Relaxed structures from a DFT study of the aqueous cleavage of the Ga-N bond of GaF2(H2O)-NHGa(OH)2(H2O) (a cluster model of GaN) by OH⁻; 3 further explicit waters, hydrolysis

They can include metastable forms and fragments. Learned potentials proposed many of the starting structures.

The reactants' complex (2 F, 2 Ga, 14 H, 1 N and 8 O atoms, charge -1, singlet), relaxed in B3LYP-D4 in a continuum of water:
27
pbc="F F F"
O -0.682 -2.647 0.527
Ga 0.155 -1.043 0.964
O 1.537 -1.108 2.213
O -1.028 0.263 1.531
N 1.154 -0.636 -0.699
Ga 0.41 0.516 -2.077
O -0.612 1.922 -1.51
F -0.614 -0.546 -3.17
F 1.789 1.064 -3.142
O 0.401 2.525 1.054
O -2.913 0.667 -0.564
O -2.362 -1.918 -1.532
O 2.852 1.198 1.55
H -1.775 -2.238 -0.801
H 1.205 -1.117 3.124
H -1.77 0.369 0.897
H -2.811 -0.247 -0.917
H 1.394 -1.531 -1.139
H -0.239 2.26 -0.664
H 2.445 0.364 1.903
H -0.165 1.753 1.316
H 2.051 -0.226 -0.414
H -2.162 1.166 -0.967
H -1.746 -1.55 -2.197
H -1.223 -2.985 1.257
H 1.312 2.182 1.186
H 3.398 1.543 2.272

The products' complex (2 F, 2 Ga, 14 H, 1 N and 8 O atoms, charge -1, singlet), relaxed in B3LYP-D4 in a continuum of water:
27
pbc="F F F"
O -1.839 -2.537 0.609
Ga -0.066 -2.079 0.771
O 0.973 -3.521 1.265
O 0.302 -0.627 1.89
N 0.606 -1.343 -0.964
Ga -2.214 1.129 -0.359
O -1.358 0.542 -1.891
F -3.296 2.555 -0.712
F -3.36 -0.215 0.175
O 0.859 2.068 -2.536
O -1.066 1.589 0.987
O 2.669 0.452 1.145
O 1.303 2.68 0.151
H -2.401 -1.753 0.456
H 0.607 -4.354 0.934
H 0.154 -0.825 2.826
H 0.406 2.371 0.439
H 0.776 -2.082 -1.652
H -1.972 0.227 -2.571
H 1.487 -0.836 -0.835
H 1.099 2.329 -1.616
H -0.082 -0.679 -1.376
H -0.62 0.789 1.361
H 3.246 0.587 1.911
H 1.843 0.038 1.509
H 0.048 1.527 -2.404
H 1.896 1.971 0.489

The reactants' complex (2 F, 2 Ga, 14 H, 1 N and 8 O atoms, charge -1, singlet), relaxed in B3LYP-D4 in a continuum of water:
27
pbc="F F F"
O -1.288 -0.419 1.583
Ga -0.099 -1.651 0.876
O -0.885 -3.33 0.96
O 1.591 -1.558 1.677
N 0.32 -1.395 -1.035
Ga -0.003 0.321 -1.943
O -0.553 1.916 -1.143
F 0.557 0.437 -3.697
F -1.785 -0.201 -2.443
O 2.414 0.943 1.139
O -3.34 -0.234 -0.222
O 2.001 0.83 -1.447
O -0.038 2.132 1.437
H 2.277 1.674 -1.836
H -1.353 -3.461 1.798
H 2.174 0.011 1.398
H -2.629 -0.284 0.464
H -0.219 -2.1 -1.547
H -1.514 1.999 -1.234
H -0.311 2.995 1.781
H 1.545 -1.718 2.631
H 1.304 -1.653 -1.164
H -2.839 -0.229 -1.067
H 1.616 1.467 1.38
H -0.891 0.473 1.654
H 2.197 0.9 -0.456
H -0.247 2.135 0.455
